{"compound": "Nb5GaSb2", "space_group": "C2/c", "system": "cadmium-on-gallium substitution, 1 in every 4 substituted", "method": "GGA-PBEsol", "DOS within ~0.4 eV of E_F [states/eV per atom]": 0.589}
{"compound": "NbMo4", "system": "(010) thin film, film thickness ~9 Å, {110}-oriented with respect to the parent cubic axes", "method": "GGA-PBEsol", "work function [eV]": 4.59}
{"compound": "LiAs", "space_group": "P21/c", "system": "neutral hydrogen interstitial, 32-atom supercell", "method": "GGA-PBEsol", "maximum host-atom displacement Δr_max [angstrom]": 0.326}
{"compound": "PtIn5(110)", "space_group": "I4/mcm", "system": "3.5 Å slab", "method": "HSE", "work function [eV]": 3.95}
{"compound": "MgLaNi2P2", "space_group": "P-3m1", "method": "GGA-PBEsol", "bulk modulus B_0 [GPa]": 124}
{"compound": "MgHfPtPd", "space_group": "F-43m", "system": "neutral Pt-on-Hf antisite, 32-atom cell, from the pure elements", "method": "DFT-LDA", "remark": "doubtful: it includes the strain energy of another functional's geometry", "E_f [eV]": 1.51}
{"compound": "Na6CdGe2", "space_group": "C2/m", "system": "neutral Cd vacancy, 36-atom cell, from the pure elements", "method": "GGA-PBEsol", "E_f [eV]": 1.09}
{"compound": "Ag2Cu2TeO6", "space_group": "C2/m", "method": "HSEsol", "remark": "not the ground state", "calculated band gap [eV]": 2.05}